According to rev-vdW-DF2, the reaction Cu(C2H4)* → Cu* + C2H4* on Al/Cu-terminated η2-CuAl(001) (axes b < c < a) has a Cu-C bond length in the transition state (breaking bond) of 2.93 angstrom, an imaginary frequency of the transition state (magnitude, rigid slab) of 37 cm^-1, a net Bader charge of the adsorbate at the transition state of -1.61 e and a change in forward activation energy on including zero-point energy of -0.02 eV.